## Ta3AgO8 (Ibam)
r2SCAN results
lattice thermal conductivity along a at 300 K by the Boltzmann equation in r2SCAN: 3.70 W/(m K)
lattice thermal conductivity along b at 300 K by the Boltzmann equation in r2SCAN: 2.64 W/(m K)
lattice thermal conductivity along c at 300 K by the Boltzmann equation in r2SCAN: 2.82 W/(m K)
free path beyond which half of the heat is carried at 300 K by the Boltzmann equation in r2SCAN: 3.5 nm
mean lattice thermal conductivity with one isotope of each element at 300 K by the Boltzmann equation in r2SCAN: 3.05 W/(m K)
share of the heat-carrying phonons' scattering that is by four-phonon collisions at 300 K by the Boltzmann equation in r2SCAN: 12.3 %

## Gd3ScO6 (Cmc21)
r2SCAN results
remark: without scattering by spins
lattice thermal conductivity along a at 300 K by the Boltzmann equation in r2SCAN: 3.54 W/(m K)
lattice thermal conductivity along b at 300 K by the Boltzmann equation in r2SCAN: 3.42 W/(m K)
lattice thermal conductivity along c at 300 K by the Boltzmann equation in r2SCAN: 4.99 W/(m K)
mean lattice thermal conductivity with one isotope of each element at 300 K by the Boltzmann equation in r2SCAN: 4.00 W/(m K)
lattice thermal conductivity in its best direction at 300 K by the Boltzmann equation in r2SCAN: 4.99 W/(m K)

## Re2SeS3 (Imm2)
r2SCAN results
lattice thermal conductivity along a at 300 K by the Boltzmann equation in r2SCAN: 21.88 W/(m K)
lattice thermal conductivity along b at 300 K by the Boltzmann equation in r2SCAN: 23.87 W/(m K)
lattice thermal conductivity along c at 300 K by the Boltzmann equation in r2SCAN: 22.90 W/(m K)
free path beyond which half of the heat is carried at 300 K by the Boltzmann equation in r2SCAN: 173.9 nm
mean lattice thermal conductivity with one isotope of each element at 300 K by the Boltzmann equation in r2SCAN: 23.35 W/(m K)
share of the heat-carrying phonons' scattering that is by four-phonon collisions at 300 K by the Boltzmann equation in r2SCAN: 1.0 %

## Cu2SiO3 (Cmc21)
r2SCAN results
lattice thermal conductivity along a at 300 K by the Boltzmann equation in r2SCAN: 4.74 W/(m K)
lattice thermal conductivity along b at 300 K by the Boltzmann equation in r2SCAN: 2.83 W/(m K)
lattice thermal conductivity along c at 300 K by the Boltzmann equation in r2SCAN: 3.59 W/(m K)
free path beyond which half of the heat is carried at 300 K by the Boltzmann equation in r2SCAN: 5.8 nm
mean lattice thermal conductivity with one isotope of each element at 300 K by the Boltzmann equation in r2SCAN: 3.74 W/(m K)
share of the heat-carrying phonons' scattering that is by four-phonon collisions at 300 K by the Boltzmann equation in r2SCAN: 20.0 %

## h-yttrium indium oxide
r2SCAN results
lattice thermal conductivity along a at 300 K by the Boltzmann equation in r2SCAN: 12.12 W/(m K)
lattice thermal conductivity along b at 300 K by the Boltzmann equation in r2SCAN: 12.12 W/(m K)
lattice thermal conductivity along c at 300 K by the Boltzmann equation in r2SCAN: 13.32 W/(m K)
free path beyond which half of the heat is carried at 300 K by the Boltzmann equation in r2SCAN: 104.9 nm
mean lattice thermal conductivity with one isotope of each element at 300 K by the Boltzmann equation in r2SCAN: 12.63 W/(m K)
share of the heat-carrying phonons' scattering that is by four-phonon collisions at 300 K by the Boltzmann equation in r2SCAN: 3.0 %

## Cd8SbAsP2I4 (P-4)
r2SCAN+rVV10 results
lattice thermal conductivity along a at 300 K by the Boltzmann equation in r2SCAN: 0.61 W/(m K)
lattice thermal conductivity along b at 300 K by the Boltzmann equation in r2SCAN: 0.61 W/(m K)
lattice thermal conductivity along c at 300 K by the Boltzmann equation in r2SCAN: 0.60 W/(m K)
free path beyond which half of the heat is carried at 300 K by the Boltzmann equation in r2SCAN: 21.0 nm
mean lattice thermal conductivity with one isotope of each element at 300 K by the Boltzmann equation in r2SCAN: 0.61 W/(m K)
share of the heat-carrying phonons' scattering that is by four-phonon collisions at 300 K by the Boltzmann equation in r2SCAN: 32.0 %

## SeO2 (P42/mbc)
r2SCAN+rVV10 results
lattice thermal conductivity along a at 300 K by the Boltzmann equation in r2SCAN: 1.45 W/(m K)
lattice thermal conductivity along b at 300 K by the Boltzmann equation in r2SCAN: 1.45 W/(m K)
lattice thermal conductivity along c at 300 K by the Boltzmann equation in r2SCAN: 4.18 W/(m K)
free path beyond which half of the heat is carried at 300 K by the Boltzmann equation in r2SCAN: 5.9 nm
mean lattice thermal conductivity with one isotope of each element at 300 K by the Boltzmann equation in r2SCAN: 2.39 W/(m K)
share of the heat-carrying phonons' scattering that is by four-phonon collisions at 300 K by the Boltzmann equation in r2SCAN: 20.2 %

## TeSe2 (C2)
r2SCAN+rVV10 results
lattice thermal conductivity along a at 300 K by the Boltzmann equation in r2SCAN: 1.10 W/(m K)
lattice thermal conductivity along b at 300 K by the Boltzmann equation in r2SCAN: 1.57 W/(m K)
lattice thermal conductivity along c at 300 K by the Boltzmann equation in r2SCAN: 3.66 W/(m K)
free path beyond which half of the heat is carried at 300 K by the Boltzmann equation in r2SCAN: 16.9 nm
mean lattice thermal conductivity with one isotope of each element at 300 K by the Boltzmann equation in r2SCAN: 2.14 W/(m K)
share of the heat-carrying phonons' scattering that is by four-phonon collisions at 300 K by the Boltzmann equation in r2SCAN: 8.1 %

## SrNb2O4 (Pbcm)
r2SCAN results
lattice thermal conductivity along a at 300 K by the Boltzmann equation in r2SCAN: 28.88 W/(m K)
lattice thermal conductivity along b at 300 K by the Boltzmann equation in r2SCAN: 8.75 W/(m K)
lattice thermal conductivity along c at 300 K by the Boltzmann equation in r2SCAN: 25.36 W/(m K)
free path beyond which half of the heat is carried at 300 K by the Boltzmann equation in r2SCAN: 35.0 nm
mean lattice thermal conductivity with one isotope of each element at 300 K by the Boltzmann equation in r2SCAN: 21.36 W/(m K)
share of the heat-carrying phonons' scattering that is by four-phonon collisions at 300 K by the Boltzmann equation in r2SCAN: 3.0 %

## Sn4GaInK2 (P21)
r2SCAN+rVV10 results
lattice thermal conductivity along a at 300 K by the Boltzmann equation in r2SCAN: 1.37 W/(m K)
lattice thermal conductivity along b at 300 K by the Boltzmann equation in r2SCAN: 1.39 W/(m K)
lattice thermal conductivity along c at 300 K by the Boltzmann equation in r2SCAN: 1.46 W/(m K)
free path beyond which half of the heat is carried at 300 K by the Boltzmann equation in r2SCAN: 67.5 nm
mean lattice thermal conductivity with one isotope of each element at 300 K by the Boltzmann equation in r2SCAN: 1.41 W/(m K)
share of the heat-carrying phonons' scattering that is by four-phonon collisions at 300 K by the Boltzmann equation in r2SCAN: 7.2 %

## ScCsBr4 (P-1)
r2SCAN results
lattice thermal conductivity along a at 300 K by the Boltzmann equation in r2SCAN: 0.35 W/(m K)
lattice thermal conductivity along b at 300 K by the Boltzmann equation in r2SCAN: 0.46 W/(m K)
lattice thermal conductivity along c at 300 K by the Boltzmann equation in r2SCAN: 0.20 W/(m K)
free path beyond which half of the heat is carried at 300 K by the Boltzmann equation in r2SCAN: 3.0 nm
mean lattice thermal conductivity with one isotope of each element at 300 K by the Boltzmann equation in r2SCAN: 0.32 W/(m K)
share of the heat-carrying phonons' scattering that is by four-phonon collisions at 300 K by the Boltzmann equation in r2SCAN: 21.5 %

## PdBaP (P21/c)
r2SCAN+rVV10 results
lattice thermal conductivity along a at 300 K by the Boltzmann equation in r2SCAN: 2.39 W/(m K)
lattice thermal conductivity along b at 300 K by the Boltzmann equation in r2SCAN: 2.77 W/(m K)
lattice thermal conductivity along c at 300 K by the Boltzmann equation in r2SCAN: 3.25 W/(m K)
free path beyond which half of the heat is carried at 300 K by the Boltzmann equation in r2SCAN: 23.8 nm
mean lattice thermal conductivity with one isotope of each element at 300 K by the Boltzmann equation in r2SCAN: 2.66 W/(m K)
share of the heat-carrying phonons' scattering that is by four-phonon collisions at 300 K by the Boltzmann equation in r2SCAN: 4.1 %